Formula & Space group & Theory & Remark & Result \\
\hline
WMoSi2C4 & P3m1, trigonal & DFT (PBEsol) & without LO-TO splitting & highest zone-center phonon 816 cm⁻¹ \\
AlSb & P6_3/mmc, hexagonal & HSEsol & - & density of states within about 0.2 eV of the Fermi level 0.260 states/eV per atom; mean Fermi velocity 8.662 10⁵ m/s \\